Relaxed structures from a DFT study of these cases:
- HfCl4 adsorbed on a full inhibitor layer of butanal (bound by butanal → C4H7O* + ½ H2; 5.6 per nm²) on bare TiN(100)
- the reaction HfCl4 → HfCl3* + Cl* at a full inhibitor layer of butanal (bound by butanal → C4H7O* + ½ H2; 5.6 per nm²) on bare TiN(100)
- the reaction [C4H7O]* + HfCl4 → Cl* + [C4H7O]HfCl3* at a full inhibitor layer of butanal (bound by butanal → C4H7O* + ½ H2; 5.6 per nm²) on bare TiN(100)
- HfCl4 adsorbed on a full inhibitor layer of butanal (bound by butanal → C4H7O* + ½ H2; 5.6 per nm²), less one molecule per cell, on bare TiN(100)
- the reaction [C4H7O]* + HfCl4 → Cl* + [C4H7O]HfCl3* at a full inhibitor layer of butanal (bound by butanal → C4H7O* + ½ H2; 5.6 per nm²), less one molecule per cell, on bare TiN(100)
- the reaction HfCl4 → HfCl4* (between the inhibitors) at a full inhibitor layer of butanal (bound by butanal → C4H7O* + ½ H2; 5.6 per nm²), less one molecule per cell, on bare TiN(100)
- the reaction HfCl4 → HfCl3* + Cl* at a full inhibitor layer of butanal (bound by butanal → C4H7O* + ½ H2; 5.6 per nm²), less one molecule per cell, on bare TiN(100)

They can include metastable forms and reference structures, such as a clean host or a free molecule. Learned potentials proposed many of the starting structures, and made any amorphous part.

A slab (C36H63N80O9Ti80), relaxed in r2SCAN+rVV10 with the first 80 atoms held:
268
Lattice="13.3585 0 0 0 13.3585 0 0 0 27.5" pbc="T T F"
N 0 0 6
N 6.679 0 6
Ti 4.676 0.668 6
Ti 11.355 0.668 6
N 2.672 1.336 6
N 9.351 1.336 6
Ti 0.668 2.004 6
Ti 7.347 2.004 6
N 5.343 2.672 6
N 12.023 2.672 6
Ti 3.34 3.34 6
Ti 10.019 3.34 6
N 1.336 4.008 6
N 8.015 4.008 6
Ti 6.011 4.676 6
Ti 12.691 4.676 6
N 4.008 5.343 6
N 10.687 5.343 6
Ti 2.004 6.011 6
Ti 8.683 6.011 6
N 0 6.679 6
N 6.679 6.679 6
Ti 4.676 7.347 6
Ti 11.355 7.347 6
N 2.672 8.015 6
N 9.351 8.015 6
Ti 0.668 8.683 6
Ti 7.347 8.683 6
N 5.343 9.351 6
N 12.023 9.351 6
Ti 3.34 10.019 6
Ti 10.019 10.019 6
N 1.336 10.687 6
N 8.015 10.687 6
Ti 6.011 11.355 6
Ti 12.691 11.355 6
N 4.008 12.023 6
N 10.687 12.023 6
Ti 2.004 12.691 6
Ti 8.683 12.691 6
Ti 0 0 8.112
Ti 6.679 0 8.112
N 4.676 0.668 8.112
N 11.355 0.668 8.112
Ti 2.672 1.336 8.112
Ti 9.351 1.336 8.112
N 0.668 2.004 8.112
N 7.347 2.004 8.112
Ti 5.343 2.672 8.112
Ti 12.023 2.672 8.112
N 3.34 3.34 8.112
N 10.019 3.34 8.112
Ti 1.336 4.008 8.112
Ti 8.015 4.008 8.112
N 6.011 4.676 8.112
N 12.691 4.676 8.112
Ti 4.008 5.343 8.112
Ti 10.687 5.343 8.112
N 2.004 6.011 8.112
N 8.683 6.011 8.112
Ti 0 6.679 8.112
Ti 6.679 6.679 8.112
N 4.676 7.347 8.112
N 11.355 7.347 8.112
Ti 2.672 8.015 8.112
Ti 9.351 8.015 8.112
N 0.668 8.683 8.112
N 7.347 8.683 8.112
Ti 5.343 9.351 8.112
Ti 12.023 9.351 8.112
N 3.34 10.019 8.112
N 10.019 10.019 8.112
Ti 1.336 10.687 8.112
Ti 8.015 10.687 8.112
N 6.011 11.355 8.112
N 12.691 11.355 8.112
Ti 4.008 12.023 8.112
Ti 10.687 12.023 8.112
N 2.004 12.691 8.112
N 8.683 12.691 8.112
Ti 4.673 0.646 10.22
Ti 11.362 0.673 10.226
N 2.675 1.335 10.224
Ti 0.66 1.97 10.206
Ti 7.351 2.025 10.216
N 5.343 2.665 10.244
N 12.021 2.675 10.231
Ti 3.361 3.355 10.197
Ti 10.009 3.352 10.222
N 1.33 4.007 10.235
Ti 6.013 4.675 10.24
Ti 12.661 4.688 10.212
Ti 2.035 6.023 10.229
Ti 8.705 6.001 10.231
N 0.002 6.68 10.242
Ti 4.674 7.346 10.233
Ti 11.337 7.357 10.229
Ti 0.65 8.687 10.227
Ti 7.352 8.704 10.237
Ti 3.371 10.022 10.228
Ti 10.027 10 10.226
N 1.34 10.679 10.236
Ti 6.005 11.334 10.219
Ti 12.685 11.362 10.228
N 10.683 12.02 10.24
Ti 2 12.679 10.216
Ti 8.678 12.674 10.223
N 6.68 13.356 10.237
N 9.352 1.334 10.253
N 8.012 4.011 10.268
N 4.017 5.346 10.26
N 10.689 5.348 10.266
N 6.69 6.683 10.272
N 2.67 8.025 10.252
N 9.344 8.013 10.272
N 5.35 9.342 10.273
N 12.024 9.353 10.27
N 8.018 10.688 10.27
N 4.009 12.021 10.263
N -0.001 13.352 10.264
Ti 6.671 0.006 12.212
Ti 2.669 1.325 12.201
Ti 12.052 2.668 12.227
Ti 1.347 4.008 12.211
Ti 0.01 6.675 12.226
Ti 1.328 10.69 12.218
Ti 10.695 12.038 12.225
N 4.674 0.671 12.333
N 11.345 0.674 12.336
Ti 9.339 1.337 12.317
N 0.68 2.01 12.301
N 7.323 1.98 12.292
Ti 5.322 2.672 12.301
N 3.311 3.318 12.257
N 10.047 3.337 12.289
N 6.033 4.672 12.336
N 12.717 4.668 12.328
N 8.68 5.987 12.29
Ti 6.68 6.669 12.304
N 4.684 7.318 12.305
N 11.368 7.346 12.321
Ti 2.681 8.008 12.315
N 0.675 8.682 12.347
N 7.334 8.695 12.295
N 3.329 10.03 12.289
N 10.03 10.035 12.313
N 6.004 11.368 12.323
N 12.697 11.371 12.336
N 2 12.69 12.297
N 8.687 12.709 12.321
Ti 8.008 3.992 12.442
Ti 3.992 5.329 12.434
N 1.998 6.004 12.366
Ti 13.355 0.014 12.53
Ti 10.696 5.327 12.541
Ti 9.37 8.021 12.467
Ti 5.347 9.35 12.469
Ti 8.017 10.704 12.533
Ti 4.003 12.034 12.524
Ti 12.038 9.346 12.556
O 4.047 4.962 14.336
O 9.111 7.981 14.313
O 0.063 0.241 14.379
O 8.165 3.616 14.356
O 10.73 5.37 14.37
H 3.289 7.246 14.373
O 5.086 9.252 14.361
O 12.01 9.407 14.399
O 7.951 10.83 14.373
O 3.816 12.103 14.392
H 7.899 0.974 14.745
H 12.071 2.461 14.714
H 3.453 2.401 14.796
C 9.056 2.74 14.76
C 4.832 3.998 14.785
H 1.813 11.827 14.798
C 8.897 1.386 14.862
H 7.719 5.754 14.868
C 3.007 8.181 14.863
C 4.492 2.693 14.955
H 10.025 3.173 15.034
H 5.85 4.295 15.05
H 1.036 6.237 15.02
C 7.993 7.844 15.002
C 3.977 9.121 15.041
H 6.286 11.787 15.111
H 10.913 0.666 15.172
C 0.318 1.224 15.24
C 7.291 6.703 15.185
H 0.947 8.728 15.167
H 10.481 10.552 15.153
C 2.789 12.067 15.239
C 12.969 2.36 15.335
H 11.436 7.051 15.309
H 5.289 0.752 15.397
C 11.431 10.068 15.403
C 7.221 11.288 15.388
C 10.918 6.104 15.469
H 7.629 8.768 15.454
H 9.648 12.843 15.452
C 9.912 0.538 15.59
H 6.39 2.102 15.705
H 5.238 6.328 15.736
C 1.743 8.174 15.68
C 5.349 1.778 15.778
H 13.21 4.418 15.778
H 3.824 9.886 15.809
H 1.176 1.037 15.885
C 1.245 6.763 15.96
C 6.166 6.69 16.181
C 13.208 3.463 16.313
H 2.011 3.34 16.509
H 2 6.171 16.483
H 0.326 6.767 16.548
H 5.967 7.719 16.497
H 1.917 8.705 16.622
C 11.937 10.132 16.642
C 2.861 12.304 16.556
C 10.487 5.743 16.682
C 7.558 11.112 16.672
H 9.937 4.81 16.792
H 12.864 9.603 16.856
H 8.464 10.553 16.898
H 0.792 11.943 16.869
H 12.339 3.54 16.98
H 3.824 12.548 16.995
C 9.946 0.869 17.085
C 1.119 3.332 17.141
H 6.788 4.818 17.107
C 4.917 1.81 17.248
H 10.164 1.93 17.231
H 10.452 11.47 17.341
H 3.866 1.533 17.354
C 6.519 5.837 17.402
H 5.926 12.227 17.432
C 1.674 12.214 17.46
H 10.715 0.296 17.604
H 8.98 0.659 17.552
H 11.21 7.507 17.599
H 1.126 2.407 17.723
H 5.04 2.817 17.653
C 11.3 10.911 17.743
H 1.202 4.163 17.842
C 6.703 11.556 17.81
H 5.514 1.122 17.852
H 7.379 6.258 17.929
C 10.727 6.571 17.897
H 5.389 9.83 17.871
H 1.459 13.198 17.9
H 5.681 5.777 18.1
H 12.012 11.661 18.113
H 2.067 10.214 18.218
H 9.767 6.853 18.349
C 6.054 10.378 18.543
H 7.299 12.137 18.524
H 12.568 5.628 18.562
H 10.044 9.372 18.618
C 1.873 11.217 18.602
H 6.813 9.679 18.902
C 10.836 10.058 18.924
C 11.574 5.857 18.952
H 0.991 11.172 19.246
H 2.726 11.502 19.222
H 11.111 4.913 19.253
H 11.657 9.456 19.322
H 5.472 10.716 19.403
H 10.454 10.684 19.733
H 11.691 6.472 19.847

A slab (C36Cl4H63HfN80O9Ti80), relaxed in r2SCAN+rVV10 with the first 80 atoms held:
273
Lattice="13.3585 0 0 0 13.3585 0 0 0 30" pbc="T T F"
N 0 0 6
N 6.679 0 6
Ti 4.676 0.668 6
Ti 11.355 0.668 6
N 2.672 1.336 6
N 9.351 1.336 6
Ti 0.668 2.004 6
Ti 7.347 2.004 6
N 5.343 2.672 6
N 12.023 2.672 6
Ti 3.34 3.34 6
Ti 10.019 3.34 6
N 1.336 4.008 6
N 8.015 4.008 6
Ti 6.011 4.676 6
Ti 12.691 4.676 6
N 4.008 5.343 6
N 10.687 5.343 6
Ti 2.004 6.011 6
Ti 8.683 6.011 6
N 0 6.679 6
N 6.679 6.679 6
Ti 4.676 7.347 6
Ti 11.355 7.347 6
N 2.672 8.015 6
N 9.351 8.015 6
Ti 0.668 8.683 6
Ti 7.347 8.683 6
N 5.343 9.351 6
N 12.023 9.351 6
Ti 3.34 10.019 6
Ti 10.019 10.019 6
N 1.336 10.687 6
N 8.015 10.687 6
Ti 6.011 11.355 6
Ti 12.691 11.355 6
N 4.008 12.023 6
N 10.687 12.023 6
Ti 2.004 12.691 6
Ti 8.683 12.691 6
Ti 0 0 8.112
Ti 6.679 0 8.112
N 4.676 0.668 8.112
N 11.355 0.668 8.112
Ti 2.672 1.336 8.112
Ti 9.351 1.336 8.112
N 0.668 2.004 8.112
N 7.347 2.004 8.112
Ti 5.343 2.672 8.112
Ti 12.023 2.672 8.112
N 3.34 3.34 8.112
N 10.019 3.34 8.112
Ti 1.336 4.008 8.112
Ti 8.015 4.008 8.112
N 6.011 4.676 8.112
N 12.691 4.676 8.112
Ti 4.008 5.343 8.112
Ti 10.687 5.343 8.112
N 2.004 6.011 8.112
N 8.683 6.011 8.112
Ti 0 6.679 8.112
Ti 6.679 6.679 8.112
N 4.676 7.347 8.112
N 11.355 7.347 8.112
Ti 2.672 8.015 8.112
Ti 9.351 8.015 8.112
N 0.668 8.683 8.112
N 7.347 8.683 8.112
Ti 5.343 9.351 8.112
Ti 12.023 9.351 8.112
N 3.34 10.019 8.112
N 10.019 10.019 8.112
Ti 1.336 10.687 8.112
Ti 8.015 10.687 8.112
N 6.011 11.355 8.112
N 12.691 11.355 8.112
Ti 4.008 12.023 8.112
Ti 10.687 12.023 8.112
N 2.004 12.691 8.112
N 8.683 12.691 8.112
Ti 4.667 0.631 10.203
Ti 11.368 0.677 10.223
N 2.67 1.332 10.22
Ti 0.662 1.992 10.22
Ti 7.357 2.015 10.204
N 5.344 2.66 10.232
N 12.021 2.683 10.234
Ti 3.346 3.348 10.194
Ti 10.005 3.365 10.228
Ti 12.68 4.69 10.229
N 4.018 5.341 10.249
Ti 8.704 6.027 10.238
Ti 4.675 7.35 10.23
Ti 11.329 7.363 10.237
Ti 0.652 8.685 10.226
Ti 7.356 8.689 10.242
Ti 3.365 10.026 10.227
Ti 10.021 9.986 10.233
N 1.336 10.681 10.235
Ti 6.005 11.328 10.214
Ti 12.681 11.361 10.228
N 10.681 12.02 10.242
Ti 1.989 12.684 10.217
Ti 8.68 12.674 10.223
N 6.681 13.35 10.227
N 13.356 -0.001 10.264
N 9.356 1.339 10.256
N 1.334 4.006 10.253
N 8.011 4.019 10.251
Ti 6.014 4.676 10.263
N 10.691 5.353 10.271
Ti 2.031 6.006 10.253
N 0.001 6.682 10.25
N 6.684 6.681 10.259
N 2.67 8.019 10.259
N 9.343 8.016 10.279
N 5.349 9.342 10.274
N 12.023 9.354 10.268
N 8.018 10.686 10.268
N 4.004 12.017 10.256
Ti 2.655 1.324 12.196
Ti 12.038 2.68 12.22
N 3.343 3.296 12.237
Ti 0.018 6.678 12.233
Ti 1.329 10.697 12.214
Ti 10.686 12.048 12.221
Ti 6.682 13.35 12.202
N 4.666 0.649 12.27
N 11.347 0.682 12.33
Ti 9.328 1.369 12.31
N 0.67 2.008 12.324
N 7.341 1.974 12.273
Ti 5.342 2.622 12.268
N 10.035 3.354 12.307
Ti 1.38 4.013 12.306
Ti 7.994 4.005 12.347
N 12.716 4.677 12.349
N 8.68 6.005 12.314
Ti 6.656 6.666 12.319
N 4.666 7.325 12.289
N 11.371 7.359 12.307
Ti 2.684 7.993 12.335
N 0.681 8.686 12.342
N 7.33 8.693 12.327
N 3.321 10.048 12.271
N 10.026 10.041 12.307
N 6.006 11.364 12.296
N 12.688 11.366 12.317
N 1.996 12.692 12.313
N 8.69 12.722 12.318
N 6.005 4.638 12.407
Ti 4.013 5.302 12.353
N 2.005 6.016 12.386
Ti 10.686 5.351 12.52
Ti 5.346 9.371 12.461
Ti 8.016 10.693 12.52
Ti 13.353 0.014 12.558
Ti 9.337 8.032 12.628
Ti 12.036 9.35 12.564
Ti 4.006 12.052 12.573
O 4.972 9.291 14.347
O 7.97 10.92 14.34
O 13.352 0.039 14.384
O 7.813 3.726 14.402
O 4 4.831 14.399
O 10.782 5.397 14.371
O 9.273 8.09 14.411
O 12.033 9.406 14.389
O 4.026 12.149 14.391
H 2.72 2.499 14.716
H 8.175 1.052 14.792
H 11.123 1.111 14.839
C 2.746 4.59 14.849
H 3.593 7.049 14.821
C 3.74 9.146 14.772
C 9.037 1.701 14.931
Cl 5.325 2.062 14.869
C 8.889 3.041 14.857
C 2.134 3.389 14.931
Cl 6.482 6.636 14.853
C 3.04 7.981 14.893
H 6.604 12.345 14.922
H 3.234 10.079 15.04
H 9.716 3.69 15.129
H 12.611 5.912 15.149
H 0.998 11.125 15.093
H 0.234 2.448 15.205
H 2.208 5.475 15.186
H 1.02 7.273 15.171
C 7.529 11.829 15.208
H 11.304 11.081 15.325
Hf 5.971 4.362 15.44
C 11.589 5.604 15.405
C 10.288 1.104 15.548
H 1.234 8.967 15.486
C 11.629 10.048 15.484
C 1.719 7.995 15.617
C 0.239 12.983 15.625
H 10.086 0.045 15.736
C 0.871 3.184 15.709
C 9.085 8.017 15.736
C 3.88 12.483 15.675
H 0.3 4.113 15.767
H 7.407 9.242 15.798
C 0.768 11.794 15.924
H 3.179 13.299 15.855
H 9.795 7.364 16.232
H 13.328 0.343 16.395
C 8.086 8.629 16.378
C 8.129 12.081 16.377
H 5.197 11.06 16.46
H 11.163 2.774 16.641
H 9.007 11.489 16.625
C 11.22 5.454 16.684
C 11.604 9.498 16.702
C 4.507 11.87 16.687
C 10.745 1.785 16.84
H 11.919 8.461 16.8
H 10.191 5.163 16.887
H 6.665 0.082 17.095
H 1.863 1.823 17.084
C 1.208 2.697 17.122
C 1.881 7.694 17.107
H 8.294 0.669 17.229
H 11.517 1.191 17.336
Cl 7.515 4.014 17.256
Cl 4.478 4.754 17.278
H 2.305 6.7 17.271
H 2.131 11.036 17.328
C 1.069 11.298 17.292
C 7.682 13.126 17.343
H 0.536 10.351 17.437
H 9.918 1.919 17.539
H 13.163 5.655 17.547
H 0.924 7.757 17.63
H 2.567 8.415 17.558
H 0.306 2.423 17.672
H 1.736 3.474 17.677
C 7.766 8.45 17.824
H 11.177 11.287 17.77
C 12.113 5.687 17.859
H 6.722 8.113 17.893
C 11.077 10.203 17.91
H 9.999 10.013 17.992
C 4.328 12.257 18.121
H 8.558 6.468 18.181
H 3.426 12.865 18.232
H 11.95 6.7 18.252
H 7.771 9.434 18.316
H 1.236 13.22 18.301
C 0.734 12.258 18.425
H 5.156 12.901 18.439
H 9.704 7.765 18.535
H 13.019 12.453 18.481
C 8.652 7.476 18.588
H 12.052 3.673 18.681
C 7.787 12.664 18.794
H 3.427 10.408 18.857
H 5.183 10.442 18.944
C 11.859 4.699 18.995
H 7.175 11.778 18.978
H 8.821 12.404 19.038
C 4.284 11.053 19.061
C 11.732 9.774 19.221
H 12.808 9.945 19.217
H 10.818 4.754 19.321
H 11.569 8.709 19.403
H 1.046 11.844 19.385
H 7.468 0.09 19.483
H 8.369 7.439 19.641
H 12.496 4.916 19.854
H 11.307 10.318 20.066
H 4.227 11.37 20.103

A slab (C36Cl4H63HfN80O9Ti80), relaxed in r2SCAN+rVV10 with the first 80 atoms held:
273
Lattice="13.3585 0 0 0 13.3585 0 0 0 30" pbc="T T F"
N 0 0 6
N 6.679 0 6
Ti 4.676 0.668 6
Ti 11.355 0.668 6
N 2.672 1.336 6
N 9.351 1.336 6
Ti 0.668 2.004 6
Ti 7.347 2.004 6
N 5.343 2.672 6
N 12.023 2.672 6
Ti 3.34 3.34 6
Ti 10.019 3.34 6
N 1.336 4.008 6
N 8.015 4.008 6
Ti 6.011 4.676 6
Ti 12.691 4.676 6
N 4.008 5.343 6
N 10.687 5.343 6
Ti 2.004 6.011 6
Ti 8.683 6.011 6
N 0 6.679 6
N 6.679 6.679 6
Ti 4.676 7.347 6
Ti 11.355 7.347 6
N 2.672 8.015 6
N 9.351 8.015 6
Ti 0.668 8.683 6
Ti 7.347 8.683 6
N 5.343 9.351 6
N 12.023 9.351 6
Ti 3.34 10.019 6
Ti 10.019 10.019 6
N 1.336 10.687 6
N 8.015 10.687 6
Ti 6.011 11.355 6
Ti 12.691 11.355 6
N 4.008 12.023 6
N 10.687 12.023 6
Ti 2.004 12.691 6
Ti 8.683 12.691 6
Ti 0 0 8.112
Ti 6.679 0 8.112
N 4.676 0.668 8.112
N 11.355 0.668 8.112
Ti 2.672 1.336 8.112
Ti 9.351 1.336 8.112
N 0.668 2.004 8.112
N 7.347 2.004 8.112
Ti 5.343 2.672 8.112
Ti 12.023 2.672 8.112
N 3.34 3.34 8.112
N 10.019 3.34 8.112
Ti 1.336 4.008 8.112
Ti 8.015 4.008 8.112
N 6.011 4.676 8.112
N 12.691 4.676 8.112
Ti 4.008 5.343 8.112
Ti 10.687 5.343 8.112
N 2.004 6.011 8.112
N 8.683 6.011 8.112
Ti 0 6.679 8.112
Ti 6.679 6.679 8.112
N 4.676 7.347 8.112
N 11.355 7.347 8.112
Ti 2.672 8.015 8.112
Ti 9.351 8.015 8.112
N 0.668 8.683 8.112
N 7.347 8.683 8.112
Ti 5.343 9.351 8.112
Ti 12.023 9.351 8.112
N 3.34 10.019 8.112
N 10.019 10.019 8.112
Ti 1.336 10.687 8.112
Ti 8.015 10.687 8.112
N 6.011 11.355 8.112
N 12.691 11.355 8.112
Ti 4.008 12.023 8.112
Ti 10.687 12.023 8.112
N 2.004 12.691 8.112
N 8.683 12.691 8.112
N 6.676 0.004 10.235
Ti 4.628 0.644 10.202
Ti 11.358 0.655 10.21
N 9.351 1.336 10.234
Ti 0.698 1.971 10.216
Ti 7.357 2.041 10.199
N 5.344 2.665 10.233
N 12.026 2.672 10.233
Ti 3.352 3.356 10.209
Ti 10.008 3.378 10.2
N 1.329 4.01 10.235
Ti 6.009 4.692 10.227
Ti 12.66 4.693 10.21
Ti 2.035 6.013 10.215
Ti 8.703 5.986 10.238
Ti 4.678 7.342 10.232
Ti 11.332 7.356 10.237
Ti 0.659 8.704 10.237
Ti 7.36 8.705 10.236
Ti 3.354 10.038 10.232
Ti 10.019 10.02 10.234
Ti 6.007 11.327 10.206
N 10.692 12.018 10.237
Ti 8.69 12.642 10.206
Ti 2.005 12.68 10.23
N 2.673 1.337 10.256
N 8.009 4.013 10.265
N 4.015 5.346 10.263
N 10.689 5.351 10.27
N 0.002 6.686 10.25
N 6.691 6.687 10.269
N 2.671 8.025 10.252
N 9.345 8.011 10.271
N 5.347 9.341 10.257
N 12.021 9.353 10.276
N 1.334 10.689 10.258
N 8.014 10.682 10.262
N 4.01 12.021 10.262
N 0.001 13.353 10.255
Ti 12.686 11.36 10.393
Ti 6.692 0.007 12.193
Ti 9.338 1.348 12.211
Ti 5.342 2.674 12.215
Ti 12.017 2.686 12.208
Ti 1.345 4.004 12.213
Ti -0.001 6.671 12.234
N 4.702 0.683 12.289
N 11.338 0.705 12.293
N 0.67 2.03 12.306
N 7.338 1.983 12.303
N 3.343 3.339 12.272
N 10.035 3.317 12.281
N 6.016 4.668 12.323
N 12.705 4.671 12.341
N 1.992 6.012 12.334
N 8.673 5.974 12.29
Ti 6.671 6.658 12.298
N 4.684 7.322 12.311
Ti 2.676 7.996 12.265
N 0.681 8.665 12.348
N 7.334 8.693 12.283
N 3.352 10.012 12.289
N 10.001 10.018 12.3
Ti 1.383 10.68 12.344
N 6.024 11.37 12.265
Ti 10.629 12.054 12.313
N 2.019 12.703 12.291
N 8.649 12.716 12.285
Ti 0.001 0.057 12.364
N 11.355 7.338 12.355
Ti 12.026 9.327 12.402
Ti 2.681 1.338 12.453
Ti 8.028 3.974 12.512
Ti 4.001 5.323 12.538
Ti 9.363 8.02 12.468
Ti 5.342 9.359 12.49
N 12.686 11.375 12.546
Ti 4.037 12.047 12.541
Ti 10.69 5.326 12.597
Ti 7.984 10.69 12.596
O 8.081 3.705 14.335
O 9.063 7.869 14.302
O 5.203 9.375 14.324
O 4.216 12.121 14.342
O 3.905 5.15 14.352
O 10.64 5.217 14.417
H 3.562 7.348 14.44
O 7.905 10.738 14.401
O 13.178 0.095 14.461
H 13.334 2.127 14.452
O 12.071 9.458 14.489
Cl 2.716 1.392 14.723
Cl 10.37 12.284 14.739
H 9.4 1.375 14.755
Cl 1.604 10.718 14.838
Hf 12.658 11.458 14.754
C 7.888 7.739 14.918
H 5.704 3.417 15.005
H 11.346 7.613 15.029
C 13.136 1.294 15.115
H 7.397 8.674 15.147
H 7.753 5.632 15.15
C 3.451 8.08 15.235
C 7.294 6.598 15.324
C 12.037 8.382 15.347
C 4.309 9.109 15.266
H 5.845 12.891 15.315
C 8.069 2.898 15.382
H 12.776 4.169 15.355
C 8.694 1.72 15.514
H 1.125 3.684 15.464
C 3.932 4.394 15.452
C 4.848 12.455 15.456
C 4.891 3.508 15.724
C 10.294 5.439 15.686
C 7.829 10.8 15.732
H 5.233 6.32 15.879
H 9.948 6.451 15.884
C 0.239 3.961 16.045
H 1.537 7.606 16.006
H 3.095 4.561 16.124
H 4.347 9.797 16.109
H 9.623 9.805 16.142
H 6.921 11.269 16.109
H 7.478 3.273 16.216
C 6.161 6.696 16.301
C 13.024 1.499 16.424
C 2.569 7.678 16.366
H 10.661 3.527 16.458
H 5.986 7.75 16.528
C 12.757 8.327 16.466
H 8.129 13.265 16.482
H 4.934 1.59 16.597
H 0.459 4.89 16.572
C 8.759 10.314 16.562
C 10.356 4.544 16.679
H 2.842 6.655 16.66
H 0.06 9.153 16.695
C 4.335 12.293 16.682
C 8.528 0.892 16.751
H 3.323 11.904 16.762
C 4.913 2.633 16.932
C 13.249 2.85 17.03
H 12.895 0.662 17.099
H 10.485 13.349 17.086
H 11.979 6.483 17.193
Cl 12.561 11.505 17.169
H 7.764 1.375 17.37
H 2.805 2.582 17.388
H 6.585 4.877 17.394
H 2.342 9.601 17.363
H 5.853 2.782 17.481
C 12.644 7.28 17.52
C 9.795 0.672 17.578
H 12.386 3.146 17.637
C 6.453 5.941 17.593
C 2.633 8.574 17.595
H 10.324 1.608 17.75
H 0.266 6.82 17.693
H 6.084 12.921 17.723
H 0.708 2.744 17.753
C 3.744 2.832 17.883
C 5.068 12.578 17.948
H 3.645 8.6 18.007
C 8.651 10.402 18.046
C 10.088 4.94 18.097
H 9.682 5.957 18.104
H 7.359 6.308 18.078
H 3.685 3.866 18.235
H 5.621 6.041 18.296
H 7.912 11.161 18.323
H 8.234 3.827 18.367
H 1.966 8.208 18.377
H 8.956 8.273 18.352
H 7.267 8.761 18.366
H 5.592 10.51 18.365
H 4.579 0.04 18.488
H 9.543 0.239 18.55
H 9.614 10.734 18.45
H 11.044 5.005 18.636
H 11.169 8.332 18.719
C 8.271 9.06 18.676
H 3.844 2.191 18.76
C 12.159 7.89 18.838
C 9.173 4.008 18.89
C 5.108 11.352 18.864
H 9.646 3.043 19.067
H 4.096 11.041 19.132
H 12.831 8.686 19.168
H 12.108 7.136 19.627
H 8.297 9.107 19.767
H 5.654 11.561 19.786
H 8.936 4.444 19.862
